First-principles data

ordered Ge₀.₁₂₅Si₀.₈₇₅ [Cm] was studied in DFT (r2SCAN), where its min. Ge–1NN distance equals 2.386 angstrom and its first-shell Ge bond distance (max.) equals 2.401 angstrom.
Y₂Ni₂CGe₂ [C2/m] was studied in DFT (r2SCAN), where its min. Ge–1NN distance equals 2.341 angstrom and its first-shell Ge bond distance (max.) equals 2.431 angstrom.
ordered Ge₁.₂₅Si₁.₇₅C [Pm] was studied in DFT (r2SCAN), where its min. Ge–1NN distance equals 2.010 angstrom and its first-shell Ge bond distance (max.) equals 2.391 angstrom.
Within r2SCAN+rVV10, SnGeO2 [Pc] is found to have a min. Ge–1NN distance of 1.886 angstrom and a first-shell Ge bond distance (max.) of 1.937 angstrom.
Within DFT (r2SCAN), Ge₃Si₂C [Cm] is found to have a min. Ge–1NN distance of 2.018 angstrom and a first-shell Ge bond distance (max.) of 2.442 angstrom.
ordered TiSi₀.₅Ge₀.₅ [C2/m] was studied in DFT (r2SCAN), where its min. Ge–1NN distance equals 2.624 angstrom and its first-shell Ge bond distance (max.) equals 3.138 angstrom.
Ge₅Se₇ [C2/m] was studied in DFT (r2SCAN), where its min. Ge–1NN distance equals 2.513 angstrom and its first-shell Ge bond distance (max.) equals 3.324 angstrom.